orthorhombic strontium scandate (SrSc₂O₄) in Ama2, -0.5% biaxial strain in the (010) plane; HSE06+BSE; n_BSE(589 nm) 1.954
tetragonal Nb₂PtAu in I4/mmm; PET-OMat-S (machine-learned potential); lowest q = 0 optical phonon frequency ν_opt (minus sign if imaginary) 85.87 cm^-1
triclinic Ge₂AlGa₃O₈ in P1; r2SCAN meta-GGA; mean electronic dielectric constant ε∞ 3.419; direction-averaged n(0) 1.849
GaAl3N4 in P3m1, +2.4% uniaxial strain along [0001], other dimensions held; HSE06+BSE; n_BSE(589 nm) 2.252
tetragonal AuCu₂SbS₄ in I4̄2m, +1% uniaxial strain along [001]; DFT (PBEsol) (remark: without LO-TO splitting); ω_max(Γ) 303 cm^-1
L12 TiNi3 in Pm-3m; DFT (PBEsol); C44 134.1 GPa; ν (Hill average) 0.283; longitudinal wave speed cL in a polycrystal 6.632 km s⁻¹; polycrystalline shear wave velocity 3.649 km s⁻¹; elastic Debye temperature θD 540.2 K
cubic Bi₂Ir in Fm3̄m; DFT (PBEsol); volume per atom 24.6 Å^3/atom
Cd5S2Te3 in Imm2; GW (G0W0 from r2SCAN); computed band-gap energy 1.29 eV